First-principles data

| Compound | Symmetry | Case | Functional | Result |
|---|---|---|---|---|
| Hf₇ZrC₈ | C2/m, no. 12 | at a pressure of 10 GPa | DFT-PBE | first-shell Zr bond distance (max.) 2.310 Å; relative volume change -3.812 % |
| Zr₂VW₃ | Cmmm, no. 65 | - | DFT-PBEsol | ρ 13.00 g/cm3; average nearest-neighbor distance ⟨dNN⟩ 2.683 Å; lattice constant a 3.166 Å; cell parameter along the b axis 4.629 Å; c-axis length 13.68 Å; mean distance between the zirconium site and the 8 closest atoms 2.845 Å |
| CuZn | R-3m | - | DFT (r2SCAN) | average DOS within approximately ±0.2 eV of the Fermi level 0.259 states/eV per atom |
| Ga2TeSe | P3m1 | at 4 GPa | PBE+D3(BJ) | mean atomic volume 24.6 Å^3/atom |